r2SCAN+rVV10 predicts that Ba-deficient perovskite BaZrO3 with 1 Ba-site vacancy and 2 Ba-site Y per 8 f.u. (lowest-energy configuration found, zero stress, Pmm2, pseudocubic axes a ≤ b ≤ c) (remark: not checked against measurements; includes local shifts around the defects) has a mean Zr polar displacement ⟨ua⟩ of 0.083 Å, an avg. Zr polar shift ∥ b of 0.000 Å and a mean Zr polar displacement along the c axis of 0.000 Å.